r²SCAN run on Ca1 Ga4 V2 (space group I4/mmm, tetragonal) finished: lattice constant a = 6.649 Å, lattice constant c = 5.140 Å, density = 6.151 g/cm³, mean distance to the nearest neighbour = 2.661 Å, shortest distance between two atoms = 2.570 Å